Calculated properties

compound & space group & case & functional & remark & result \\
\hline
Mo & Im-3m & cleavage fracture along a (100) sheet of He_i defects, 2.52 He atoms/nm² (1 per 4 primitive surface cells), charge-neutral supercell, cleaved between atomic layers 1.58 Å apart & r²SCAN & r2SCAN probably overstates the clean faces' magnetism & largest atomic magnetic moment (at a rigid opening of 2.2 Å) 0.58 μB; largest atomic magnetic moment (rigidly separated, far apart) 0.64 μB \\
otherwise clean AlN(11-20) & - & reaction C2H5* + H* → C2H6(g) (recombinative desorption) at two bonded surface atoms (Al-C2H5 and N-H), 1.07 nm² cell & HSE06-D3(BJ)//r2SCAN+rVV10 & its k-points omit Γ, so the gap may be too wide & calculated gap of the thin slab with its surface states (before the step) 4.04 eV; highest occupied level of the slab (before the step, relative to vacuum) -6.12 eV; lowest unoccupied level of the slab (before the step, relative to vacuum) -2.08 eV; calculated gap of the thin slab with its surface states (at the transition state) 4.49 eV; calculated gap of the thin slab with its surface states (after the step, with any gaseous product gone) 4.74 eV; highest occupied level of the slab (after the step, with any gaseous product gone, relative to vacuum) -6.55 eV \\
SiO2 layer on Si(110) & - & Si dangling bond (backed by three Si, a centre of the Pb family) near the interface, 0.9 Å into the Si from interface 1, total charge 0, reaction: Si• + NH3 → Si-NH2 + H & HSE & one path at one site in one model; the bonds that change differ from those named; the released atom ends up bonded, not free; the products have a lower arrangement; not checked against measurements & reverse barrier 0.28 eV \\
bare cubic TaN(100), distorted & - & Ga atom (in Cl2Ga; bonded to 2 Cl, and to Ta of the surface) of reacted GaCl3 (split into Cl2Ga (on Ta) and Cl (on Ta)), coverage 0.65 per nm² & r2SCAN ΔSCF on r2SCAN+rVV10 geometries & its lab check passed, but had no case like this; the thin slab distorts; the surface is metastable, as it has a lower form; the slab is probably too thin, so it may be 0.4 eV off; its calibration, in a metal, may not carry over; other products may be lower & core-level Ga 2p3/2 binding energy (from the Fermi level, calibrated to one measured line) 1116.96 eV \\
S-adsorbed ZrN(100) (θ = 4.8 S/nm², initially adsorbate-free surface) & - & reaction S(g) → S(surface), A = 0.84 nm² per surface cell & rev-vdW-DF2//r2SCAN+rVV10 & not checked against measurements; a rebuilt layer, which a real surface needn't reach & mean reaction energy (from zero up to this coverage) -4.57 eV \\
Si3N4/Al0.25Ga0.75N (polar faces) & - & Si atom (bonded to 3 N at 1.71 to 1.79 Å and 1 Se at 2.27 Å; bonded to the added Se; 2.1 Å into the amorphous Si3N4 from the interface at the metal face (0001) of Al0.25Ga0.75N) at an N dangling bond (backed by two Si and one Al) with Se in place of the N (charge 0; 1.4 Å into the amorphous Si3N4 from the interface at the metal face (0001) of Al0.25Ga0.75N) in a stack & HSE06 ΔSCF & atoms' shifts narrowly missed their lab check; one small model of the interface; the frozen core made Si's shifts 12% too large in test molecules & core-level Si 2p binding-energy shift (relative to the same atom without the defect) -0.36 eV \\
non-crystalline In–Ga–Zn oxide with [In]:[Ga]:[Zn] = 1:3:6 & - & 7 In atoms, melt-quench model no. 5, without defects & r²SCAN & not checked against measurements; a learned potential made the glass & mean initial-state In 1s binding-energy shift (of the 3 bonded to 5 O, relative to the mean of all) -0.09 eV; mean initial-state In 1s binding-energy shift (of the 4 bonded to 6 O, relative to the mean of all) 0.07 eV \\
product complex of the gas-phase silylation Sc(acac)3 + SiH4 → Sc(SiH3)(acac)2 + Hacac & - & singlet; Hacac: acetylacetone (enol), acac: acetylacetonate & ωB97X-D3(BJ) & - & entropy at 298 K and 1 bar relative to the separated reactants -124.1 J/(mol K); total Hirshfeld charge on the first reactant's atoms 0.23 e \\
α-cristobalite SiO2(101) with 4.9 Q³ silanols/nm² & - & surface O atom (bonded to H and Si, and to Ni of the adsorbate; donating an H bond to O; 0.1 Å below the adsorbate-free surface's top heavy atom) beside the adsorbed product of the step O-Ni(acac)* + N2H4 → O-Ni(NHNH2)* + Hacac (earlier: Ni(acac)2 binds at O-H and loses acac as Hacac), coverage 0.61 × 10¹⁴ cm⁻² & r2SCAN on r2SCAN+rVV10 geometries & the product may have lower forms & Bader charge of O (ground state) -1.45 e; Bader charge of O (with the core hole, counting its charge) -0.91 e \\
Ni2Si & Pnma & Mn solute, chemical potentials bounded by the elemental phases or spontaneous vacancy formation, competing compounds not considered & RPBE on r2SCAN geometries & the same calculation in r2SCAN missed its lab check & equilibrium activation energy of diffusion by Ni vacancies, from its most stable site (Ni-rich) 3.16 eV; equilibrium activation energy of diffusion by Ni vacancies, from its most stable site (Si-rich) 1.51 eV \\
interstitial H near the interface of SiO2 on relaxed Si0.25Ge0.75(001) & - & 2.8 Å inside a-SiO2 from interface 2, coordinated by 1 Ge (q = +1) or 1 H (q = -1) & TASK & one site in one model; the defect moves or rebonds away from this site; the same calculation in HSE06 missed its lab check & transition level above valence band of Si0.25Ge0.75 (0/-1) 0.23 eV \\
a-InZnO (In:Zn = 2:1) & - & O atom (bonded to 4 In; 2.99 Å from the defect) at an O vacancy holding two H (charge +2; as one H on metal and a hydroxyl; the missing O was bonded to 3 In and 1 Zn; nearest metals In at 2.1 Å, In at 2.1 Å, In at 2.6 Å, Zn at 2.9 Å and In at 3.2 Å) & r²SCAN & not checked against measurements; a learned potential made the glass; without the cell's charged background, about 0.2 eV higher per unit of positive charge; with the core hole its sign may differ & initial-state O 1s binding-energy shift (relative to its element's mean in the defect-free film) 0.31 eV; initial-state O 1s binding-energy shift (relative to the same atom without the defect) 0.39 eV \\
Cu & Fm-3m & Mg solute atom at the (111) surface, Mg adsorbed at a threefold hcp site on the terrace, one every 7.6 Å along the step direction, unreconstructed (332) vicinal with 11.7 Å wide terraces and close-packed type-B steps (triangular microfacets) & GGA-PBEsol & - & height above the unrelaxed terrace 1.98 Å; shortest Mg-Cu distance 2.52 Å \\
hydroxylated cubic bixbyite In2O3(111) (3.4 bridging OH/nm²) & - & surface In atom (bonded to 4 O, and to Cl of the adsorbate; 1.6 Å below the adsorbate-free surface's top heavy atom) beside reacted HfCl4 (split into Cl3Hf (on In and O) and Cl (on In)), coverage 0.56 × 10¹⁴ cm⁻² & PBEsol ΔSCF on r2SCAN+rVV10 geometries & its lab check passed, but had no case like this; its calibration, in a metal, may not carry over; other products may be lower & core-level In 3d5/2 binding energy (from the vacuum level of the adsorbate-free surface, calibrated to one measured line) 448.68 eV \\
pseudomorphic Al0.25Ga0.75N on GaN(0001) & - & Ga atom (bonded to 3 N at 1.93 to 1.94 Å; 2.0 Å from the defect's centre; 3.6 Å into the GaN from the interface at the Ga face (0001) of GaN) at an N vacancy (charge +1; 4.2 Å into the GaN from the interface at the Ga face (0001) of GaN) in a stack & HSE06 ΔSCF & atoms' shifts narrowly missed their lab check; one small model of the interface; the alloy is an ordered stand-in & core-level Ga 2p binding-energy shift (relative to the same atom without the defect) 0.60 eV \\
non-crystalline In–Ga–Zn oxide with [In]:[Ga]:[Zn] = 3:2:1 & - & O atom (of a hydroxyl; neighbours In at 2.12 Å (which has 6 O), In at 2.26 Å (6 O); H at 0.976 Å; 0.98 Å from the defect) at interstitial H (charge +1; as a hydroxyl; nearest metals Ga at 2.5 Å, In at 2.6 Å, In at 2.7 Å, In at 2.8 Å and In at 2.8 Å), 1 eV smearing, energy calibration from the experimental ZnO peak position & r2SCAN with half a core hole & such values missed their lab check; a learned potential made the glass & onset of the O K-edge absorption (where the cross-section reaches 0.25 Mb) 533.52 eV; centroid of the O K-edge absorption (over 528 to 548 eV) 540.01 eV; peak energy of the O K-edge absorption (1st of 3 peaks) 536.5 eV; peak energy of the O K-edge absorption (2nd of 3 peaks) 540.4 eV; peak energy of the O K-edge absorption (3rd of 3 peaks) 546.0 eV \\